DFT results

* Ge4 S5 Sb4 Te5 (P1), chlorine atom occupying a sulfur lattice site (ClS) (site 4 of 5), 1-in-10 replacement: SOGGA (remark: doubtful: it includes the strain energy of another functional's geometry) substitutional energy 0.01 eV